r²SCAN+rVV10 predicts that TiTeSe4 (No. 10) has a mean electron mass of 0.81 m_e.
r²SCAN+U+rVV10 predicts that CsLiFe2Cl6 (No. 1) has a mean electron mass of 50.00 m_e.
r²SCAN gives CuInZrSe2S (No. 63) a mean electron mass of 0.56 m_e.
r²SCAN+rVV10 gives In3OCl7 (No. 156) a mean electron mass of 0.40 m_e.
r²SCAN gives NbSiO4 (No. 141) a mean electron mass of 3.00 m_e.
r²SCAN+U gives CuCrO2 (R-3m) a mean electron mass of 0.99 m_e.
r²SCAN+U predicts that LiBiMnF6 (No. 163) has a mean electron mass of 0.95 m_e.
r²SCAN+rVV10 gives ZrGe2F8 (No. 12) a mean electron mass of 2.80 m_e.
r²SCAN gives Zn3SnF8 (Cm) a mean electron mass of 0.99 m_e.
r²SCAN+rVV10 predicts that Rb2TcBr5Cl (No. 107) has a mean electron mass of 2.00 m_e.
r²SCAN predicts that SrCrO4 (I41/amd) has a mean electron mass of 1.60 m_e.
r²SCAN+rVV10 gives AgSCl (No. 8) a mean electron mass of 0.64 m_e.
r²SCAN+rVV10 predicts that MgCd2Cl6 (C2/m) has a mean electron mass of 0.44 m_e.
r²SCAN+rVV10 gives BaYCuTeS2 (No. 63) a mean electron mass of 0.68 m_e.
r²SCAN gives KCu3F8 (No. 12) a mean electron mass of 2.10 m_e.
r²SCAN+rVV10 gives CsLiAg2Br4 (No. 23) a mean electron mass of 0.48 m_e.
r²SCAN predicts that Li8OBr3Cl3 (No. 166) has a mean electron mass of 0.54 m_e.
r²SCAN predicts that beta-K2SO4-type Cs2SeO4 (No. 62) has a mean electron mass of 0.54 m_e.
r²SCAN gives Rb2BO2(OH) (No. 62) a mean electron mass of 0.51 m_e.
r²SCAN predicts that Cm(CN2)F (No. 63) has a mean electron mass of 1.40 m_e.
r²SCAN gives Nb2RuPdSn2 (I-42d) a mean electron mass of 0.70 m_e.
r²SCAN+rVV10 predicts that Li3LaY2Te6 (C2/m) has a mean electron mass of 0.43 m_e.
r²SCAN+rVV10 predicts that Cs3Pd2Cl7 (No. 139) has a mean electron mass of 1.50 m_e.
r²SCAN+U gives MnGe(SO4)3 (No. 161) a mean electron mass of 0.47 m_e.